* β-gallium oxide in C2/m, Ti–Li complex (Ti_Ga–Li_Ga), charge 0, spin 1/2, on the Ga site with 4 O at a mean 1.84 Å and the Ga site with 6 O at a mean 2.00 Å, about C1 symmetry, nucleus: Li with 4 O at 1.84 to 1.95 Å, part of the defect, 1.95 Å from the atom with the most spin: PBEsol on HSE06 geometries ⁷Li Fermi contact coupling A_iso -2.02 MHz, anisotropic ⁷Li hyperfine constant b (A∥ = a + 2b) 2.02 MHz, ⁷Li quadrupole coupling constant (QCC) -0.11 MHz, spin-up minus spin-down electron count in the atom's Voronoi cell -0.002 electrons
* gaseous VCl3(OtBu)⁺, cation of: (tert-butoxo)trichlorovanadium: ωB97M-V//ωB97X-D3(BJ) ground state multiplicity M 1
* Ru (ruthenium) in P63/mmc, W_Ru-C_i pair, 96-site supercell: RPBE on rescaled r2SCAN geometries (remark: not checked against measurements) maximum binding energy among the configurations examined (attraction positive) 0.129 eV
* 3C-silicon carbide, H–B complex (H_i–B_C), 3C polytype, charge 0, C2v symmetry, local vibrational mode: the highest of 3, mainly a stretch of B-H: PBEsol at r2SCAN's lattice harmonic frequency 2461 cm^-1